Calculated properties

| compound | case | theory | remark | 2D density of Al(film)···Ag(electrode) close contacts [per nm²] | shortest Al(film)–Ag(electrode) distance [Å] | average contact length d_avg from aluminum in the film to silver in the electrode [Å] |
|---|---|---|---|---|---|---|
| Ag(110)/w-AlN(0001)/Ag(110) capacitor in short circuit | 8 cation planes thick, fcc Ag strained to fit the film, abrupt single-domain model, at the interface that the polarization points toward | r2SCAN+rVV10 | not checked against measurements; the electrode is strained by up to 7.0%; an electrode reconstructed | 26.4 | 2.68 | 2.86 |